First-principles data

r2SCAN predicts that RhSbSe (space group P213) has a formation energy of -0.64 eV per atom. r2SCAN predicts that Hf₃Be₂C₄ (space group R3̄m) has a formation energy of -0.79 eV per atom.